Computed values

| formula | space group | functional | lowest optical phonon frequency at Γ (imaginary shown as negative) [cm⁻¹] |
|---|---|---|---|
| In4P2BiSb | #156 | DFT-r2SCAN | 23.70 |